With r2SCAN, we obtain for one additional H atom incorporated in an amorphous Ta50C25N25 matrix (one cell, lowest-energy site, neighbours Ta 1.95 Å, Ta 1.96 Å, C 2.51 Å, zero-point energy not included) (remark: not checked against measurements; a learned potential made the glass) a solution energy at the most stable site (per atom, from H2 gas) of -0.33 eV.

Calculations on one additional F atom incorporated in an amorphous Ru80P20 matrix (no ZPVE, mean of per-cell values) with RPBE on rescaled r²SCAN geometries (remark: not checked against measurements; a most stable site has a host atom moved to another place, and a lower one may have been missed; a learned potential made the glass) yield a solution energy at the most stable site (per atom, from F2 gas) of -0.32 eV.

Calculations on one additional N atom incorporated in an amorphous Ru37Ta37N26 matrix (in one cell, at the most stable site, with nearby atoms Ta 1.97, Ta 2.02, Ta 2.04, Ru 2.24, Ru 2.27 Å away, without zero-point energy) with r2SCAN (remark: not checked against measurements; a learned potential made the glass) yield a solution energy at the most stable site (per atom, from N2 gas) of -1.05 eV.

With RPBE on rescaled r²SCAN geometries, we obtain for an extra Cl atom in amorphous Ta50C25N25 (in one cell, at the most stable site, with nearby atoms Ta 2.44, Ta 2.55, Ta 2.56, Ta 2.76 Å away, without zero-point energy) (remark: not checked against measurements; a site's energy may be too low, if the glass itself settled; a most stable site has a host atom moved to another place, and a lower one may have been missed; a learned potential made the glass) a solution energy at the most stable site (per atom, from Cl2 gas) of 0.32 eV.

With r2SCAN, we obtain for an extra Cl atom in amorphous Ta75Si25 (mean over cells, without zero-point energy) (remark: not checked against measurements; a most stable site has a host atom moved to another place, and a lower one may have been missed; the glass itself settled at a site, which makes this unsure; a learned potential made the glass) a solution energy at the most stable site (per atom, from Cl2 gas) of 0.69 eV.

Calculations on an extra N atom in amorphous Ta50C25N25 (mean over cells, without zero-point energy) with r2SCAN (remark: not checked against measurements; a most stable site has a host atom moved to another place, and a lower one may have been missed; a cell of the glass isn't fully settled; a learned potential made the glass) yield a solution energy at the most stable site (per atom, from N2 gas) of -1.93 eV.

Calculations on one additional O atom incorporated in an amorphous Ru50Ti50 matrix (no ZPVE, mean of per-cell values) with r2SCAN (remark: not checked against measurements; a learned potential made the glass) yield a solution energy at the most stable site (per atom, from triplet O2 gas) of -4.43 eV.

Calculations on one additional O atom incorporated in an amorphous Ru70Ta30 matrix (in one cell, at the most stable site, with nearby atoms Ta 2.02, Ta 2.07, Ta 2.09, Ru 2.27 Å away, without zero-point energy) with r2SCAN (remark: not checked against measurements; the glass itself settled at a site, which makes this unsure; a most stable site has a host atom moved to another place, and a lower one may have been missed; a learned potential made the glass) yield a solution energy at the most stable site (per atom, from triplet O2 gas) of -2.62 eV.